r2SCAN gives Mo solute at the fcc Ir Σ5 (001) twist grain boundary (most stable site, one solute atom per 0.74 nm²) a shortest Mo-Ir distance from the solute of 2.62 Å, a Bader charge of the Mo solute of 1.24 e and a Voronoi volume of the Mo solute of 14.1 Å³.